Calculated properties

crystal & symmetry & theory & enthalpy of formation [eV/atom] \\
\hline
Ta$_2$Zr$_3$VN$_6$ & P$\bar{6}$m2 & r2SCAN meta-GGA & -1.5 \\